Simulation summary

| crystal | case | method | remark | result |
|---|---|---|---|---|
| MoO$_2$I$_2$* → MoO$_2$I* + I* on the Si-terminated (10-11) surface of hexagonal MoSi$_2$ | - | harmonic transition-state theory on rev-vdW-DF2 | this method missed its lab check on barriers; it probably has a faster way to split | log₁₀ of the forward rate constant k$_f$ (s⁻¹) at 200 °C 11.8; log₁₀ of the forward rate constant k$_f$ (s⁻¹) at 300 °C 11.9; log₁₀ of the forward rate constant k$_f$ (s⁻¹) at 400 °C 11.9; log10 of the reactive uptake coefficient per gas-surface collision at T = 300 °C 0.0 |
| reaction Ni(CO)3* → Ni(CO)2* + CO* on Al/Ni-terminated NiAl(110) precovered with 5.3 Al(CH3) per nm² | supercell area of 0.94 nm² | harmonic transition-state theory on r²SCAN+rVV10//rev-vdW-DF2 | the same calculation in rev-vdW-DF2 missed its lab check on clean surfaces' barriers; the barrier may be too low, as DFT didn't follow the whole path | log₁₀ of the forward rate constant k$_f$ (s⁻¹) at 200 °C 9.6; log₁₀ of the forward rate constant k$_f$ (s⁻¹) at 300 °C 10.2; log₁₀ of the forward rate constant k$_f$ (s⁻¹) at 400 °C 10.7; log10 of the reverse reaction rate per site in s⁻¹ at unit coverages and 300 °C 3.1 |
| dissociation of adsorbed CH$_3$CHNCH$_3$ into CH$_3$CNCH$_3$* and H* on Al-terminated θ-CuAl$_2$(001) | - | harmonic transition-state theory on RPBE//rev-vdW-DF2 | - | log₁₀ of the forward rate constant k$_f$ (s⁻¹) at 200 °C 3.9; log₁₀ of the forward rate constant k$_f$ (s⁻¹) at 300 °C 5.6; log₁₀ of the forward rate constant k$_f$ (s⁻¹) at 400 °C 6.9; log10 of the reverse reaction rate per site in s⁻¹ at unit coverages and 300 °C 9.7; log10 of the reactive uptake coefficient per gas-surface collision at T = 300 °C -3.2 |
| CH$_3$CH$_2$C(ads) → CH$_3$CHC(ads) + H(ads) on the Co(0001) surface | - | harmonic transition-state theory on r²SCAN+rVV10//rev-vdW-DF2 | the same calculation in rev-vdW-DF2 missed its lab check on barriers | log₁₀ of the forward rate constant k$_f$ (s⁻¹) at 200 °C 7.8; log₁₀ of the forward rate constant k$_f$ (s⁻¹) at 300 °C 8.7; log₁₀ of the forward rate constant k$_f$ (s⁻¹) at 400 °C 9.3; log10 of the reverse reaction rate per site in s⁻¹ at unit coverages and 300 °C 7.3 |
| C$_2$H$_5$* → CH$_3$* + CH$_2$* on the Mo/N-terminated β-Mo$_2$N(001) surface | - | harmonic transition-state theory on r²SCAN+rVV10//rev-vdW-DF2 | the same calculation in rev-vdW-DF2 missed its lab check on barriers | log₁₀ of the forward rate constant k$_f$ (s⁻¹) at 200 °C 1.0; log₁₀ of the forward rate constant k$_f$ (s⁻¹) at 300 °C 3.2; log₁₀ of the forward rate constant k$_f$ (s⁻¹) at 400 °C 4.7; log10 of the reverse reaction rate per site in s⁻¹ at unit coverages and 300 °C 0.5 |
| *Ru(CH$_3$CH) → *Ru + *CH$_3$CH on Ru(10-11) | - | harmonic transition-state theory on RPBE//rev-vdW-DF2 | an earlier saddle may be higher | log₁₀ of the forward rate constant k$_f$ (s⁻¹) at 200 °C 8.5; log₁₀ of the forward rate constant k$_f$ (s⁻¹) at 300 °C 9.3; log₁₀ of the forward rate constant k$_f$ (s⁻¹) at 400 °C 9.8; log10 of the reverse reaction rate per site in s⁻¹ at unit coverages and 300 °C 6.6 |
| H$_2$O(ads) → OH(ads) + H(ads) on Si-terminated C54-phase TiSi$_2$(111) | - | harmonic transition-state theory on optB88-vdW//rev-vdW-DF2 | the same calculation in rev-vdW-DF2 missed its lab check on barriers | log₁₀ of the forward rate constant k$_f$ (s⁻¹) at 200 °C 8.1; log₁₀ of the forward rate constant k$_f$ (s⁻¹) at 300 °C 8.8; log₁₀ of the forward rate constant k$_f$ (s⁻¹) at 400 °C 9.3; log10 of the reverse reaction rate per site in s⁻¹ at unit coverages and 300 °C 2.1; log10 of the reactive uptake coefficient per gas-surface collision at T = 300 °C -4.0 |
| cleavage of fluorine from surface-bound SiHF, with SiH and F both staying adsorbed, on NbSi$_2$(10-12) terminated by silicon | - | harmonic transition-state theory on r²SCAN+rVV10//rev-vdW-DF2 | the same calculation in rev-vdW-DF2 missed its lab check on barriers; the surface itself rearranges | log₁₀ of the forward rate constant k$_f$ (s⁻¹) at 200 °C 4.8; log₁₀ of the forward rate constant k$_f$ (s⁻¹) at 300 °C 6.2; log₁₀ of the forward rate constant k$_f$ (s⁻¹) at 400 °C 7.2; log10 of the reverse reaction rate per site in s⁻¹ at unit coverages and 300 °C 4.7 |